interstitial C near the interface of SiO2 on the polar faces of 4H-SiC (0.5 Å into the 4H-SiC from interface 1, the Si face, (0001), of 4H-SiC against SiO2, bonded to 2 C + 1 Si at charge +2, bonded to 1 C + 3 Si at charge -2) was studied in HISS (remark: one site in one model; one charge is only metastable; a lower state of another sort isn't counted; its depth differs with its charge; the same calculation in HSE06 missed its lab check), where its -1/-2 trap level above the valence band edge of 4H-SiC equals 3.78 eV.